DFT results

Cr2 Rh3 in No. 139
functional: r²SCAN
G: 118 GPa
Young's modulus: 296 GPa
Poisson ratio: 0.25
theoretical density: 10.1 g cm⁻³
bulk modulus under hydrostatic loading: 201 GPa
AU: 0.70

Cr1 Mg30 Ni1 O32 in No. 123
functional: HSE
largest unsigned sphere-projected magnetic moment among chromium sites: 3.18 Bohr magnetons
largest unsigned sphere-projected magnetic moment among nickel sites: 1.71 Bohr magnetons